Calculated properties

## CH3C(CH)(CH2)NH2 adsorbed on the Pt (111) facet
rev-vdW-DF2 results
minimum adsorbate–surface C–Pt distance: 2.01 angstrom
minimum adsorbate–surface N–Pt distance: 2.09 angstrom
d_max(C-C) within the adsorbate: 1.55 angstrom
intra-adsorbate C–N bond length: 1.49 angstrom